At the PBE+U level, K3Mn2SbO6 [C2/m] shows a net spin moment of 0.00 μB/atom.

According to r²SCAN, L12 Ni3Pt [Pm-3m] has a net spin moment of 0.71 μB/atom. When it is measured, the saturation moment per atom is 0.38 μB (Cu3Au type (L1_2), ordered, annealed, ordered; extrapolated to 0 K).